Computed values

Cu3SF in P31c / HSE06+D3 / net spin moment: 0.00 μB/atom
niobium vanadium oxide (NbV3O4) in P4mm, tetragonal / HSE06 / calculated bandgap energy: 1.06 eV
Mg-Ni-Ga compound MgNi6Ga in P4/mmm, tetragonal, (113)-oriented surface / PBEsol / surface energy: 2.01 J m⁻²
Ca-In compound Ca2In in R-3m, rhombohedral, no spin / r²SCAN / density: 3.24 g/cm^3 / cohesive energy Ec: 2.59 eV atom⁻¹ / total density of states (TDOS) at EF: 0.748 per eV per atom
BiSbF in C2/m, monoclinic / r2SCAN+rVV10 / formation energy: -1.15 eV atom⁻¹
barium ruthenium niobium oxide (Ba2RuNbO6) in I41/amd, tetragonal / r²SCAN / bulk modulus B: 177 GPa
rock-salt thulium monoantimonide / r²SCAN / shear modulus: 43.8 GPa / modulus of elasticity in tension: 108 GPa
Mn-Cu-Al compound Mn2CuAl in Fm-3m, cubic, (211)-oriented surface / r²SCAN / surface energy: 1.70 J m⁻²
AgSiTe2 in P4/nmm, tetragonal / r2SCAN+rVV10 / formation energy: 0.08 eV atom⁻¹
copper ruthenium oxide (CuRuO3) in Pmmm, orthorhombic / r²SCAN / formation energy: -0.82 eV atom⁻¹
CoSb2Te5 in C2/m, monoclinic / r2SCAN+rVV10 / density: 6.67 g/cm^3 / energy relative to competing phases: 57 meV per atom / cohesive energy Ec: 2.98 eV atom⁻¹ / total density of states (TDOS) at EF: 0.31 per eV per atom
yttrium palladium germanide (YPdGe) in Pmmn, orthorhombic / r²SCAN / bulk modulus B: 112 GPa